Mn8Ge (space group I4/mmm), (100) surface | r²SCAN | E_surf: 1.66 J m⁻²
(11-1) monoclinic Fe2Ti2O7 surface (space group C2/m) | r2SCAN+U | E_surf: 1.06 J m⁻²